First-principles data

HSE06 hybrid DFT predicts that the tetragonal LiPdH(110) surface (P4/mmm) (t_film = 21.4 Å) (remark: doubtful: it includes the strain energy of another functional's geometry) has a γ_surf of 0.86 J/m^2.
vdW-DF gives the orthorhombic NbW3Mo8(010) surface (Cmmm) (t_film = 9.4 Å) a theoretical E_gap of 0.00 eV.